| Formula | Space group | Theory | Real part of the dielectric function at 633 nm | Im(ε) at 633 nm |
|---|---|---|---|---|
| Sr2CuAu3Zn4 | P-4m2 | r2SCAN | -15 | 14 |
| Y2Pt9Ge | P4/mmm | r2SCAN | 10 | 27 |
| Ba2Mg3ZnGe4 | P-4m2 | r2SCAN | 11 | 13 |
| Y2PdGa | P4/mmm | r2SCAN | -2.6 | 17 |